Computed values

1. Ca4Mg4SnGe3 in I4mm, tetragonal: SCAN+rVV10 (remark: doubtful: it includes the strain energy of another functional's geometry) ΔE_mix vs. P4/nmm CaMgSn and P4/nmm CaMgGe 11.25 meV per atom
2. Nb2PtS4Se2 in P3m1, trigonal: HSE06+D3(BJ) calculated energy band gap 0.0 eV
3. MgTi2Sn in P4/mmm, tetragonal: PET-MAD-S 1.6 (machine-learned potential) Voigt–Reuss–Hill shear modulus 54.03 GPa, E_Hill 135.1 GPa, C11 136.1 GPa, C12 68.83 GPa, C13 63.54 GPa, C33 147.8 GPa
4. monoclinic Cu2SiS3, under biaxial strain of +3% in the (001) plane: GGA-PBEsol (remark: without LO-TO splitting) highest Γ-point phonon frequency 513 cm^-1